DFT results

tetragonal NaBa4Ga2B8O18Br3 in P42nm / r2SCAN / electronic permittivity: 2.96 / lowest optical vibration at Γ: 9 cm⁻¹ / highest vibration at Γ, with the longitudinal shift: 1431 cm⁻¹ / mean frequency of the polar vibrations: 130 cm⁻¹
orthorhombic Ba7Sr2Al6O18 in Pnnm / r2SCAN / volume: 17 Å³ per atom
cubic CaInSe2 in Fd-3m / r2SCAN+rVV10 (remark: the magnetic order is undecided) / net moment: 0.1 μB per atom
orthorhombic ScAl4 in Cmmm / r2SCAN, for the best-conducting or the mean polarisation (remark: above a zero of ε1 at 1.70 eV that is too damped to count) / energy of the lowest plasmon for the best-conducting or the mean polarisation: 15.62 eV
Zr2Nb7Pb in P4/mmm / r2SCAN / volume: 20 Å³ per atom
monoclinic ZrSn3O8 in P2/m, temperature: 300 / r2SCAN / lattice thermal conductivity along c at 300 K by the Boltzmann equation in r2SCAN: 27.10 W/(m K)
rhombohedral NaSbTeSe in R3m, temperature: 900, bands: hse06, carriers: holes, doping: 19 / phonons at Γ and the response to a field (r2SCAN+rVV10) / static permittivity, as AMSET was given it: 73.7 / polar phonon's effective energy: 22 meV
LiLa2Mg3 in R-3m, (10-17) surface / r2SCAN / surface energy: 0.9 J/m²
monoclinic ScAsTe3 in C2/m, temperature: 300 / r2SCAN+rVV10 / lattice thermal conductivity along c at 300 K by the Boltzmann equation in r2SCAN: 1.08 W/(m K)
CuPtF4 in P-1 / r2SCAN+U / density: 7.40 g/cm³ / energy above competing phases: 110 meV/atom / states at Fermi level: 0.36 per eV per atom
Fe4CoGe2 in R-3m / r2SCAN / volume: 12 Å³ per atom
orthorhombic Li4Bi3 in Immm / LDA / shear modulus: 12 GPa / Young's modulus: 31 GPa
monoclinic Sb2TeS2 in Pm / r2SCAN+rVV10 / calculated band gap: 0.7 eV
rhombohedral CdInTeI in R3m, temperature: 300 / Boltzmann equation in PET-MAD, on a structure that the potential relaxed and DFT didn't / mean width of the phonons, as a share of their frequency, at 300 K by the Boltzmann equation in a learned potential: 10.20 %
rhombohedral AgBiS2 in R-3m, wavelength: 248 / HSE06 with independent particles, at long wavelengths / long-wave refractive index by independent particles on HSE06's bands: 3.54 / long-wave birefringence by independent particles on HSE06's bands: 0.175
rhombohedral Li5Sc2Ti6C3 in R-3m / r2SCAN / energy of formation: -0.4 eV per atom
Cs2Se2S in Pmn21 / r2SCAN / density: 4.05 g/cm³ / energy above competing phases: 0 meV/atom / cohesive energy: 2.87 eV/atom
uzonite (As4S5), (11-2) facet / r2SCAN+rVV10 / surface energy: 0.2 J/m²
Al4B6O15 in R3, temperature: 300 / Boltzmann equation in r2SCAN / mean lattice thermal conductivity at 300 K by the Boltzmann equation in r2SCAN: 14.89 W/(m K) / lattice thermal conductivity in its worst direction at 300 K by the Boltzmann equation in r2SCAN: 10.84 W/(m K) / ratio of the best direction's lattice thermal conductivity to the worst's at 300 K by the Boltzmann equation in r2SCAN: 2.12 / mean width of the phonons, as a share of their frequency, at 300 K by the Boltzmann equation in r2SCAN: 0.82 % / share of the lattice thermal conductivity that is tunnelling between modes at 300 K by the Boltzmann equation in r2SCAN: 3.28 %
monoclinic SiO2 in C2, (100) facet / r2SCAN / surface energy: 1.9 J/m² [expt.: SiO2 (amorphous): mean surface energy 0.26 J/m² (siloxane (Si-O-Si) surface)]
triclinic LiNbWO6 in P1 / r2SCANh / calculated least direct gap: 4.97 eV / calculated band gap with spin-orbit coupling: 4.92 eV / density: 5.55 g/cm³ / energy above competing phases: 80 meV/atom
rhombohedral Zr2TlC in R-3m / r2SCAN / density: 8.95 g/cm³ / energy above competing phases: 16 meV/atom / cohesive energy: 6.01 eV/atom / states at Fermi level: 0.28 per eV per atom [expt.: Zr2TlC (M2AX (211 MAX phase), P63/mmc): density 9.17 g/cm³ (theoretical density from lattice parameters)]
HgAl2SiSb4 in I-42m / r2SCAN / density: 5.36 g/cm³ / energy above competing phases: 59 meV/atom / cohesive energy: 2.89 eV/atom
trigonal Pb3Te2Se in P-3m1 / r2SCAN+rVV10 / bulk modulus: 48 GPa
rhombohedral TiVC2 in R-3m, spin-orbit: if heavy / phonons alone in r2SCAN, at 300 K / phonon-limited resistivity at 300 K: 27.63 μΩ cm / mean free path of electrons at 300 K in r2SCAN, with any correction for spin-orbit coupling: 4.1 nm
Mo2GeAs in P-6m2, (21-30) surface / r2SCAN / surface energy: 2.0 J/m²
monoclinic LiNb3O8 in C2/c / HSE06 / electronic permittivity: 4.77 / lowest optical vibration at Γ: 66 cm⁻¹ / highest vibration at Γ, with the longitudinal shift: 919 cm⁻¹
triclinic SiB2C4SOClF27 in P1, gap: G0W0 / G₀W₀@r2SCAN / calculated least direct gap by G0W0, before the exciton: 9.42 eV
rhombohedral Na3GaV2O4 in R-3m / r2SCAN / net moment: 0.0 μB per atom
tetragonal ScHf in P4/nmm, (001) facet / r2SCAN+D4 / surface energy: 1.2 J/m²
orthorhombic Ba3GaBi3PF2 in Pma2 / r2SCAN / contrast of the reflectance between polarisations at 555 nm: 13 points
K2Mg2Zn15 in R-3m / r2SCAN / volume: 17 Å³ per atom